DFT results

When cubic perovskite SrSiO$_3$ is calculated with hybrid DFT (HSE06), the calculated bandgap energy is 4.73 eV.

When intermetallic FeNi$_2$Zn (P4/mmm) is calculated with DFT (r2SCAN), the formation energy is -0.15 eV per atom.

When WAs$_2$Te$_2$ (R3m) is calculated with TASK, the calculated bandgap energy is 0.99 eV.

When the (013) surface of NbNiIr (Pnma) (no spin) is calculated with DFT (r2SCAN), the surface energy σ is 2.29 J/m^2.